Computed values

r²SCAN+rVV10 predicts that P-3m1 BaMg2Sb2(0001) on F-43m ZnTe(110) has a work of separation per unit area of 0.505 J/m^2, a minimum atom–atom distance between film and substrate of 2.70 angstrom and an interface dipole barrier of -0.733 eV.
r²SCAN+rVV10 gives hexagonal Ru(10-10) grown on rhombohedral CaCO3(10-14) a minimum atom–atom distance between film and substrate of 2.18 angstrom and an interface dipole barrier of 1.13 eV.
r²SCAN+rVV10 gives face-centered cubic Rh(100) grown on rhombohedral KLaO2(10-14) (remark: this method failed a lab check: work of separation) a work of separation per unit area of 1.19 J/m^2.
r²SCAN+rVV10 predicts that α-Ti3SiC2(0001) grown on fcc Cu(111) has a work of separation per unit area of 4.30 J/m^2, a minimum atom–atom distance between film and substrate of 2.50 angstrom and a work function of Ti3SiC2 minus that of Cu of -0.0910 eV.
r²SCAN+rVV10 with HSE06 band edges gives Pt(001) in contact with LaInO3(100) an n-type barrier height of 2.02 eV.
r²SCAN+rVV10 with HSE06 band edges predicts that a half-Heusler ZrCoBi(100)/orthorhombic BaCeO3(010) heterostructure has a VBM of ZrCoBi relative to BaCeO3 of 2.09 eV and a CBM of ZrCoBi relative to BaCeO3 of -0.516 eV.
r²SCAN+rVV10 with HSE06 band edges gives a monoclinic Ta2O5(100)/orthorhombic TlF(100) heterostructure a VBM of Ta2O5 relative to TlF of -0.800 eV and a CBM of Ta2O5 relative to TlF of 0.392 eV.
r²SCAN+rVV10 with HSE06 band edges predicts that an orthorhombic BaMgF4(010)/cubic AlAs(110) heterostructure has a VBM of BaMgF4 relative to AlAs of -6.36 eV and a CBM of BaMgF4 relative to AlAs of 1.13 eV.
r2SCAN meta-GGA predicts that tetragonal Sr3Ga2O6 (space group I4/mmm, no. 139) has a shear modulus μ of 61 GPa and a tensile modulus of 158 GPa.
r²SCAN+rVV10 gives tetragonal WSi2(101) grown on rhombohedral MoS2(0001) a minimum atom–atom distance between film and substrate of 2.74 angstrom and an interface dipole barrier of 0.00331 eV.
r²SCAN+rVV10 predicts that I-42d CdGeAs2(100) on P63mc AlN(0001)A has a work of separation per unit area of 2.40 J/m^2, a minimum atom–atom distance between film and substrate of 1.95 angstrom and an interface dipole barrier of 1.33 eV.
r²SCAN+rVV10 predicts that rhombohedral Zr3O(10-11) grown on monoclinic Cu6Sn5(001) has a work of separation per unit area of 3.07 J/m^2, a minimum atom–atom distance between film and substrate of 2.47 angstrom and a work function of Zr3O minus that of Cu6Sn5 of -1.30 eV.